We ran r²SCAN on ZnO (space group P63mc) with 2.08% Mo occupancy of the Zn sites (8.8×10²⁰ Mo atoms per cm³) (neutral dopants arranged periodically, fixed undoped r2SCAN cell, without spin-orbit interaction) (remark: not checked against measurements) and found that its mean energy of the lowest minority-spin Mo d level in the conduction band (above the valence band edge) is 3.17 eV, its bottom of the lowest minority-spin Mo d level in the conduction band (above the valence band edge) is 3.14 eV, its top of the lowest minority-spin Mo d level in the conduction band (above the valence band edge) is 3.20 eV, its filling of the lowest minority-spin Mo d level in the conduction band is 0.0 % and its share on Mo of the lowest minority-spin Mo d level in the conduction band is 67 %.

When ZnO (P63mc) with Mo on 6.25% of the Zn sites (2.6×10²¹ cm⁻³) (periodic array of neutral dopants, at the undoped r2SCAN lattice, no spin-orbit coupling) is calculated with LAK on r2SCAN geometries (remark: not checked against measurements), the mean energy of the lowest minority-spin Mo d level in the conduction band (above the valence band edge) is 4.20 eV, the bottom of the lowest minority-spin Mo d level in the conduction band (above the valence band edge) is 4.06 eV, the top of the lowest minority-spin Mo d level in the conduction band (above the valence band edge) is 4.38 eV, the filling of the lowest minority-spin Mo d level in the conduction band is 0.0 % and the share on Mo of the lowest minority-spin Mo d level in the conduction band is 71 %.